DFT results

Compound  Case  Functional  Remark  Mean Y ECoN  Mean Y–ligand bond length [Å]  Average Bader charge of Y [e]  d_min(Y–H) [Å]  Mean change of the bond vectors well away from the dopants [Å]
a free-standing (-111) film of 6 cation layers cut from monoclinic (P21/c) Hf0.5Zr0.5O2  Hf and Zr in alternate planes, bare, doped with 1 Y for Hf and 1 interstitial H per 44 Å² cell, dopants in the second cation layer  r2SCAN+rVV10  not checked against measurements  6.8  2.255  2.24  2.68  0.01